DFT results

r²SCAN+U shifted to the HSE06 gap run on Na4Co7O14 (space group P-6, #174) finished: refractive index at 589 nm (across c) = 2.76, refractive index at 589 nm (along c) = 2.18
r2SCAN run on Sr3La3Zn2RuO12 (space group Cm, #8), 99Ru Mössbauer resonance finished: isomer shift against Ru metal (Ru) = 0.07 mm/s, quadrupole coupling (Ru) = 0.54 mm/s, field gradient Vzz (Ru) = 7.01 ×10²¹ V/m², field gradient's asymmetry (Ru) = 0.04
r2SCAN run on In2HfF11 (space group Ibam) finished: quadrupole coupling size (Hf) = 1361 MHz, highest NQR line (Hf) = 281 MHz
r2SCAN run on Rb2(AsF6)Br (space group C2/m, #12) finished: mean Bader charge (Rb) = 0.91 e, mean Bader charge (As) = 3.26 e, mean Bader charge (Br) = -0.83 e, mean Bader charge (F) = -0.71 e
r2SCAN run on CrNi7As2Te2 (space group I4/mmm, #139) finished: electrons per atom (filled shells, As 4p) = 3.7, band centre from the Fermi level (filled shells, As 4p) = -3.94 eV, electrons per atom (filled shells, Te 5s) = 1.9, band centre from the Fermi level (filled shells, Te 5s) = -12.05 eV, electrons per atom (filled shells, Te 5p) = 4.2, band centre from the Fermi level (filled shells, Te 5p) = -4.11 eV
r²SCAN shifted to the HSE06 gap run on Ba2MgNpO6 (space group Fm-3m, #225) finished: onset of direct absorption at 10 per μm = 4.80 eV, direct absorption at 589 nm = 0.00 per μm, efficiency of an ideal solar cell 0.5 μm thick by direct absorption = 0.0 %
r²SCAN+U run on CsWH2F8 (space group P-1) finished: hole mass (at 10° from c) = 5.0 m_e, hole mass (at 16° from [1−10]) = 8.0 m_e
r2SCAN run on Hf5Al2C3 (space group R-3m, #166) finished: interband ε2 (3 eV) = 14, interband ε2 (5 eV) = 8.4
r²SCAN+U run on Ba8Fe8O21 (space group P1, #1) finished: mean Bader charge (Ba) = 1.57 e, mean Bader charge (Fe) = 1.80 e, mean Bader charge (O) = -1.29 e
r2SCAN run on YCoNiSi2 (space group I-4m2, #119) finished: interband ε2 (3 eV) = 11, interband ε2 (5 eV) = 7.9
r2SCAN run on CaPdAu2 (space group P4/mmm, #123) finished: mean Bader charge (Ca) = 1.38 e, mean Bader charge (Pd) = -0.30 e, mean Bader charge (Au) = -0.54 e
r2SCAN run on HfZr5Ga3 (space group P6_3/mcm, #193) finished: unscreened plasma energy of free electrons = 3.89 eV, least unscreened plasma energy over polarisations = 3.08 eV, lowest plasmon = 16.51 eV, sunlight absorbed by an opaque piece = 46 %, daylight through a 10 nm film = 22 %, width of hyperbolic range = 0.00 eV
r2SCAN run on MgPd6Ag2 (space group P4_2/mnm, #136) finished: reflectance (450 nm) = 55 %, reflectance (550 nm) = 61 %, reflectance (633 nm) = 64 %, reflectance (650 nm) = 64 %
r2SCAN run on Ag2ZrTi2S6 (space group P-31m) finished: mean Bader basin volume (Ag) = 18.1 Å³, mean Bader basin volume (Zr) = 12.4 Å³, mean Bader basin volume (Ti) = 9.6 Å³, mean Bader basin volume (S) = 24.6 Å³
r2SCAN run on Y2Fe3Si5 (space group P4/mnc, #128) finished: formation energy = -0.56 eV per atom
r²SCAN+rVV10 run on C11H8Cl2N2O2 (space group P-1, #2) finished: mean Bader basin volume (C) = 9.5 Å³, mean Bader basin volume (H) = 6.0 Å³, mean Bader basin volume (O) = 15.3 Å³, mean Bader basin volume (N) = 12.5 Å³, mean Bader basin volume (Cl) = 29.7 Å³